| Formula | Symmetry | System | Theory | Remark | Maximum zone-center phonon frequency (no LO-TO splitting) [cm⁻¹] |
|---|---|---|---|---|---|
| LaPdCu₂ | R3m | - | SevenNet-l3i5 (machine-learned potential) | without LO-TO splitting | 188 |
| LaTiSi | P4/nmm | - | PET-OMAD-S (machine-learned potential) | without LO-TO splitting | 298 |
| ordered Mg₀.₂Hg₀.₈S₀.₂Te₀.₈ | I4̄m2 | -1.5% biaxial strain in the (001) plane | MACE-MPA-0 (machine-learned potential) | without LO-TO splitting | 246 |
| ordered SiSbTe₀.₅Se₂.₅ | P1 | at 1 GPa | rVV10 | without LO-TO splitting | 505 |
| GaAl6Sb7 | I-4m2 | - | DFT-PBEsol | without LO-TO splitting | 334 |
| ordered Cd₀.₂Hg₀.₄Zn₀.₄Se | I4̄m2 | -1% biaxial strain in the (001) plane | Stillinger-Weber (force field) | without LO-TO splitting | 321 |
| Pb₃ZnS₄ | P4/mmm | - | PET-OMat-S (machine-learned potential) | without LO-TO splitting | 305 |
| In₂AlP₂Sb | P3m1 | - | MACE-MPA-0 (machine-learned potential) | without LO-TO splitting | 330 |